Calculated properties

r2SCAN+rVV10 predicts that CuPbMg2O4 (Pmm2) (on the lattice of CdPbMg2O4) has a theoretical energy gap of 0.39 eV. HSE06 gives Ge4Li3Ni8Zn (I4/mmm) a theoretical energy gap of 0.00 eV. HSE06+D3(BJ) predicts that C3H3BrN2S3 (P21/m) (-1.5% (001) biaxial strain, out-of-plane dimension fixed) has a theoretical energy gap of 2.19 eV. HSE06+D3 predicts that C10H8As3O6V (C2) (remark: doubtful: it relaxed to a cell whose proportions differ from the given one's by over 8%) has a theoretical energy gap of 2.90 eV.